crystal; case; theory; remark; result
β-Si₃N₄(0001) surface with 6.0 NH₂ and 6.0 NH groups per nm²; "N atom (in BCl2H5HfN3; bonded to 2 H and Hf) of the adsorbed product of the step Hf-N-H* + BCl3 → Hf-N-BCl2* + HCl (earlier: HfCl4 binds at N-H and loses Cl as HCl, then NH3 replaces the grafted group's Cl with NH2, releasing HCl (three times)), surface coverage 0.67 nm⁻²"; r2SCAN ΔSCF on r2SCAN+rVV10 geometries; "not checked against measurements; the product may have lower forms"; "ΔBE(N 1s) vs. gas-phase NH₃ (reference N bonded to 3 H) -4.70 eV; N 1s initial-state shift vs. N bound to 3 H in NH₃(g) -2.06 eV; final-state effect on the N 1s core-electron binding energy shift from N bonded to 3 H in gaseous NH₃ -2.64 eV"
amorphous HfO₂ surface with OH at an areal density of 6.7 nm⁻²; "N atom (in C8H25N4Zr; bonded to 2 C and Zr; one of 2 alike) of reacted Zr(NMe2)4 (turned into C8H25N4Zr (with H from the slab, on Hf and O)), surface coverage 0.84 nm⁻²"; PBEsol ΔSCF on r2SCAN+rVV10 geometries; "not checked against measurements; one small patch, and a learned potential made the glass; other products may be lower"; N 1s core-level shift relative to N bonded to 2 C and Zr in gas-phase Zr(NMe2)4 -0.46 eV
H–Si(100)(2×1) with one Si–H bond per dimer atom; "N atom (in C6H18N3Sn; bonded to 2 C and Sn; one of 3 alike) of the adsorbed product of the step Si-H* + Sn(NMe2)4 → Si-Sn(NMe2)3* + HNMe2, surface coverage 0.85 nm⁻²"; HSE06 ΔSCF on r2SCAN+rVV10 geometries; "not checked against measurements; the product may have lower forms"; ΔE_B(N 1s) vs. gas-phase Sn[N(CH3)2]4 (N bonded to 2 C and Sn) -1.35 eV
(2×2)-O_fcc/Ir(111) at θ_O = 0.25; "N atom (in C6H19N3Si; bonded to H, 2 C and Si) of reacted SiH(NMe2)3 (rearranged), surface coverage 0.98 nm⁻²"; PBEsol ΔSCF on r2SCAN+rVV10 geometries; "not checked against measurements; other products may be lower; the hole is probably overscreened in this small cell"; work-function-corrected N 1s BE shift (adsorbate-free surface Φ added) relative to N coordinated to 2 C and one Si in tris(dimethylamino)silane (TDMAS) vapor 2.67 eV
amorphous SiO2 with 4.1 OH per nm²; "N atom (in a molecule with no bond to the surface; bonded to 2 N; accepting an H bond from O) of intact adsorbed benzotriazole, coverage 0.69 per nm²"; HSE06 ΔSCF on r2SCAN+rVV10 geometries; "not checked against measurements; one small patch, and a learned potential made the glass; the surface is metastable, as it has a lower form"; core-level N 1s binding-energy shift (relative to N bonded to 2 N in gaseous benzotriazole) 0.19 eV
H/Ru(0001) (1 ML, fcc hollow); N atom (bonded to 2 C) of intact adsorbed 1,2,4-triazole, surface coverage 0.99 nm⁻²; RPBE ΔSCF on r2SCAN+rVV10 geometries; "not checked against measurements; a charge-transfer final state, so the main line may lie higher"; core-level N 1s binding-energy shift (relative to N bonded to 2 C in gaseous triazole, after adding the adsorbate-free surface's work function) -1.05 eV
0.5 ML O(3-fold hollow)/Mo(110)-(2×1); "N atom (in C6H18N3Ti; bonded to 2 C and Ti; one of 2 alike) of the adsorbed product of the step Ti(NMe2)4 → Ti(NMe2)3* + NMe2*, surface coverage 0.89 nm⁻²"; PBEsol ΔSCF on r2SCAN+rVV10 geometries; "not checked against measurements; the product may have lower forms"; ΔBE(N 1s) relative to N bound to 2 C and Ti in TDMAT vapor, with the surface's pre-adsorption work function φ added 0.12 eV
Si₃N₄ layer on the (001) surface of silicon; "N atom (bonded to 3 Si at 1.71 to 1.84 Å; 2.4 Å from the defect's centre; 3.0 Å into the amorphous Si3N4 from the interface) at interstitial H (charge -1; 1.1 Å into the amorphous Si3N4 from the interface) in a stack"; PBEsol ΔSCF on HSE06 geometries; "atoms' shifts narrowly missed their lab check; one small model of the interface"; "N 1s XPS peak shift toward higher binding energy from the average position inside the amorphous Si₃N₄ before the defect is introduced -1.13 eV; nitrogen 1s chemical shift excluding final-state screening, referred to the average photoemission line inside the amorphous Si₃N₄ film without the defect -1.00 eV; final-state shift ΔE_FS(N 1s) vs. the mean line inside a-Si₃N₄ without the defect -0.13 eV"
GaN(0001), with H on three in four of the top Ga atoms; "surface N atom (bonded to 4 Ga; 0.8 Å below the surface's top heavy atom; N-Ga 1.91 to 1.96 Å; one of 3 alike)"; PBEsol ΔSCF on r2SCAN+rVV10 geometries; "its lab check passed, but had no case like this; the slab has an unscreened polarization field; the slab's own field lowers the top's lines by roughly 0.2 eV against the substrate's"; N 1s binding energy shift relative to the substrate peak -0.38 eV
clean RuAl(110); "N atom (in C4H11NSi; bonded to 2 C and Si, and to Al of the surface) of reacted SiH3(NEt2) (split into C4H11NSi (on Al and Ru) and 2 × H (on Ru)), surface coverage 1.00 nm⁻²"; PBEsol ΔSCF on r2SCAN+rVV10 geometries; "not checked against measurements; other products may be lower"; core-level N 1s binding-energy shift (relative to N bonded to 2 C and Si in gaseous SiH3(NEt2), after adding the adsorbate-free surface's work function) -0.80 eV
sinoite (disilicon dinitride oxide); interstitial H atom (Hᵢ), charge +1, atom: N with 1 H at 1.04 Å and 3 Si at 1.83 to 1.85 Å, 1.0 Å from the defect; HSE06 ΔSCF on r2SCAN geometries; such values missed their lab check; N 1s core-level binding energy shift from the defect-free crystal 3.19 eV
wurtzite aluminum nitride; Sn at the Al position (Sn_{Al}), charge -1, atom: N with 3 Al at 1.84 to 1.87 Å and 1 Sn at 2.16 Å, 2.2 Å from the defect; r2SCAN ΔSCF; such values missed their lab check; "N 1s core-level binding energy shift from the defect-free crystal -0.98 eV; initial-state N 1s binding-energy shift with respect to the pristine crystal -0.52 eV; ΔE_B(N 1s) due to final-state effects (vs. the pristine host) -0.46 eV"
pristine CoSi₂(111) terminated by a complete Si–Co–Si triple layer; N atom (bonded to 2 H and C, and to Si of the surface) of intact adsorbed MeNH2, surface coverage 0.91 nm⁻²; RPBE ΔSCF on r2SCAN+rVV10 geometries; not checked against measurements; core-level N 1s binding-energy shift (relative to N bonded to 2 H and C in gaseous MeNH2, after adding the adsorbate-free surface's work function) 0.91 eV
clean TiN(100); "N atom (in C6H18N3Sn; bonded to 2 C and Sn, and to Ti of the surface; one of 2 alike) of reacted Sn(NMe2)4 (split into C6H18N3Sn (on Ti) and C2H6N (on Ti)), surface coverage 0.86 nm⁻²"; PBEsol ΔSCF on r2SCAN+rVV10 geometries; "not checked against measurements; other products may be lower; the hole is probably overscreened in this small cell"; N 1s binding energy shift with respect to N bound to 2 C and one Sn in gas-phase TDMASn after adding the work function of the adsorbate-free surface -1.76 eV
pristine W(110); N atom (bonded to 2 C, and to W of the surface) of intact adsorbed pyridine, surface coverage 0.88 nm⁻²; r2SCAN ΔSCF on r2SCAN+rVV10 geometries; not checked against measurements; "core-level N 1s binding-energy shift (relative to N bonded to 2 C in gaseous pyridine, after adding the adsorbate-free surface's work function) -1.67 eV; initial-state part of the N 1s shift (relative to N bonded to 2 C in gaseous pyridine, after adding the adsorbate-free surface's work function) 1.61 eV; final-state (screening) part of the N 1s shift (relative to N bonded to 2 C in gaseous pyridine, after adding the adsorbate-free surface's work function) -3.28 eV"